Computed values

With r2SCAN meta-GGA, we obtain for tetragonal Mo2MnB2(2 0 1) (P4/mbm) a surface energy γ of 3.0 J/m^2.

Calculations on MgAuZn (Pnma) with r2SCAN meta-GGA yield a formation energy from the elements of -0.4 eV/atom.

Calculations on orthorhombic InAl2P3 (Cmc21) with G0W0 from r2SCAN (with r2SCAN's spin-orbit coupling added) yield a theoretical lowest direct G₀W₀ quasiparticle gap including SOC of 2.95 eV and a theoretical energy of the minimum direct gap above Eg in G₀W₀ with SO coupling of 0.19 eV.

Calculations on olivine-type NaTmGeO4(0 1 0) with r2SCAN meta-GGA yield a surface energy γ of 1.0 J/m^2.

With r2SCAN+rVV10, we obtain for orthorhombic TbNiIn2(0 2 1) (Cmcm) (no spin) a surface energy γ of 1.4 J/m^2.

With r2SCAN meta-GGA, we obtain for cubic ordered ZnTe0.75S0.25(3 3 1) (P-43m) a surface energy γ of 0.4 J/m^2.

Calculations on CaV3O8 (P21/m) with Slack's formula on r2SCAN+U's elastic constants yield a κL (Slack, 300 K) of 4.51 W m⁻¹ K⁻¹.

With r2SCAN+rVV10, we obtain for orthorhombic Ba2ZnSb2(0 1 0) (Ibam) a surface energy γ of 0.4 J/m^2.

With r2SCAN meta-GGA, we obtain for AlB2 (P6/mmm) a magnetization M of 0.0 μB/atom.

With r2SCAN meta-GGA, we obtain for EuGe2-type strontium digermanide a phonon-limited resistivity at 300 K along the most conductive direction (r2SCAN, with any spin-orbit correction) of 44.54 uOhm cm.

Calculations on La2SiP (Cmcm) with Boltzmann equation in r2SCAN (remark: without scattering by electrons; metallic, and in good metals electrons carry most of the heat; the lattice part leaves out scattering by electrons, so may be too high) yield a ratio of largest to smallest principal lattice thermal conductivity at 300 K from the phonon Boltzmann equation at the r²SCAN level of 3.08, a 300 K lattice thermal conductivity (LTC) in the lowest-κ direction from r2SCAN Boltzmann transport calculations of 4.01 W m⁻¹ K⁻¹ and a r2SCAN BTE lattice thermal conductivity at 300 K, averaged over x, y and z of 9.25 W m⁻¹ K⁻¹.

Calculations on orthorhombic Ca3Au2Bi2(0 2 1) (Cmmm) with DFT (PBEsol) yield a surface energy γ of 0.7 J/m^2.

With r2SCAN meta-GGA, we obtain for the (20-1) surface of Hf2CuGe2 (C2/m) a surface energy γ of 1.5 J/m^2.

With r2SCAN meta-GGA, we obtain for tetragonal SrCoGe3 (I4mm) a density ρ of 6.45 g cm⁻³, an energy above the convex hull of competing phases of 37 meV/atom, a crystal binding energy relative to isolated atoms of 3.97 eV/atom and an electronic DOS g(EF) of 0.38 per eV per atom.

Calculations on orthorhombic LaCo5Ge3 (Pnma) with r2SCAN meta-GGA yield a largest local moment of 1.68 μB, a magnetisation μ0M of 0.00 T, an abs((N_↑ − N_↓)/(N_↑ + N_↓)) at EF of 0.00 % and a magnetic energy difference ΔE = E_other − EFM (lowest-energy other order) of -8 meV per magnetic atom.

With r2SCAN meta-GGA, we obtain for a (0 1 0)-oriented surface of orthorhombic barium magnesium tetrafluoride (BaMgF4) (Cmc21) an E_vac − E_VBM of 8.5 eV.